DFT results

At the DFT (r2SCAN) level, InMnGaF6 [P312] (-3% biaxial strain in the (0001) plane) shows a frequency of the lowest Γ-point optical mode (negative values denote imaginary frequencies) of 47.21 1/cm.

According to DFT-PBEsol, Nb<sub>2</sub>Co [I4/mcm, tetragonal] (biaxial ε<sub>∥</sub> = +1.5%, (110) plane) has a frequency of the lowest Γ-point optical mode (negative values denote imaginary frequencies) of 134.9 1/cm.

According to DFT-PBEsol, epsilon1-Cu<sub>3</sub>Ge (biaxial ε<sub>∥</sub> = +1.5%, (001) plane) has a frequency of the lowest Γ-point optical mode (negative values denote imaginary frequencies) of 101.8 1/cm.

According to PET-OMAD-S (machine-learned potential), D022 TaAl<sub>3</sub> [I4/mmm, tetragonal] (+2.25% shear, axes [100] and [001]) has a frequency of the lowest Γ-point optical mode (negative values denote imaginary frequencies) of 169.4 1/cm.

At the MACE-MPA-0 (machine-learned potential) level, In<sub>3</sub>AlPSb<sub>3</sub> [R3m, rhombohedral] (keeping the Ga<sub>3</sub>AlPSb<sub>3</sub> lattice) shows a frequency of the lowest Γ-point optical mode (negative values denote imaginary frequencies) of 11.73 1/cm.

According to optB88-vdW, fluorite-type PtSn<sub>2</sub> (biaxial ε<sub>∥</sub> = +2.4%, (110) plane) has a frequency of the lowest Γ-point optical mode (negative values denote imaginary frequencies) of 95.24 1/cm.

At the PET-OMat-S (machine-learned potential) level, LaRuIrB<sub>2</sub> [I-4m2, tetragonal] shows a frequency of the lowest Γ-point optical mode (negative values denote imaginary frequencies) of 88.42 1/cm.

At the rVV10 level, Hf<sub>2</sub>SnS<sub>5</sub>Se [P3m1, trigonal] shows a frequency of the lowest Γ-point optical mode (negative values denote imaginary frequencies) of 19.11 1/cm.

According to DFT-PBEsol, RbLaO<sub>2</sub> [P6<sub>3</sub>/mmc, hexagonal] (keeping the KLaO<sub>2</sub> lattice) has a frequency of the lowest Γ-point optical mode (negative values denote imaginary frequencies) of 44.23 1/cm, an average ε<sub>∞</sub> of 3.947, a directionally averaged long-wavelength refractive index of 1.987 and a birefringence Δn (n<sub>e</sub> − n<sub>o</sub>) of -0.161.

At the PET-MAD-S 1.6 (machine-learned potential) level, SrCaPt<sub>2</sub>Cd [Imm2, orthorhombic] shows a frequency of the lowest Γ-point optical mode (negative values denote imaginary frequencies) of 73.38 1/cm.

At the DFT (r2SCAN) level, orthorhombic PtSi [Pnma, orthorhombic] shows a frequency of the lowest Γ-point optical mode (negative values denote imaginary frequencies) of -28.63 1/cm.

According to DFT-PBEsol, PdAgNiSn2 [P3m1] has a frequency of the lowest Γ-point optical mode (negative values denote imaginary frequencies) of 85.82 1/cm.